DFT results

Task: estimate the r²SCAN+U result for AlMoO4 (Cmmm, #65).
Answer: mass per unit volume 5.17 g/cc

Task: estimate the r²SCAN+DMFT at 600 K with J = 0.3 eV and a fixed double counting, paramagnetic, with an assumed rate for phonons result for L12 FeNi3 (j: 0.3, double counting: fixed, bands: r2scan, kelvin: 600) (remark: with mostly assumed scattering).
Answer: DMFT resistivity in the paramagnetic state at 600 K 29 μΩ·cm

Q: What does r2SCAN meta-GGA give for the (010) surface of alpha-CdSO4 (Pmn21)?
A: The specific surface energy is 0.44 J/m².

Q: What does r2SCAN meta-GGA give for Hf3GeN (Cmcm, #63)?
A: The phonon-limited resistivity at room temperature along the most conductive direction (r2SCAN) is 20.28 μΩ·cm, the ρ_max/ρ_min over crystal directions in r2SCAN is 3.49, the electrical resistivity due to phonon scattering at 77 K, calculated with Ziman's formula and the r2SCAN functional is 5.08 μΩ·cm, the r2SCAN phonon-limited TCR at room temperature is 0.383 % per K, the r2SCAN Drude scattering time τ at room temperature is 11.7 fs and the r2SCAN plasma frequency is 3.44 eV.